{"compound": "TiIrO4", "space_group": "Cmmm", "system": "Rh substituting for Ir, 1 in 4", "method": "DFT-PBEsol", "lattice constant a [Å]": 6.415, "lattice constant b [Å]": 6.453, "lattice constant c [Å]": 3.051, "mean distance from the doped site to its 6 nearest neighbours [Å]": 1.976, "change in volume per atom [%]": -0.475}